With GGA-PBEsol, we obtain for a single Ta adatom on Rh(111) with both in-plane lattice constants reduced by 1.5% a minimum adatom–Rh distance in the ground-state adsorption geometry of 2.32 Å, a vertical distance above the outermost atom of the clean surface, at the minimum-energy site of 1.78 Å, a Bader charge at the lowest-energy site of 1.04 e, a size of the adatom's Hirshfeld spin moment at its lowest-energy binding site of 0.00 Bohr magnetons and a hcp-hollow energy minus fcc-hollow energy of -0.196 eV.